Crystal & Case & Functional & Remark & Isotropic ¹¹⁹Sn hyperfine coupling a [MHz] & Axial ¹¹⁹Sn hyperfine coupling b (A∥ = a + 2b) [MHz] \\
\hline
cassiterite (tin dioxide) & Ga dopant on a Sn site (Ga$_{\mathrm{Sn}}$), charge 0, spin 1/2, about C2v symmetry, nucleus: Sn with 6 O at 2.02 to 2.19 Å, 2.19 Å from the atom with the most spin, mean of 2 alike & r2SCAN on HSE06 geometries & the isotropic part lacks core polarization & 135 & 5.82 \\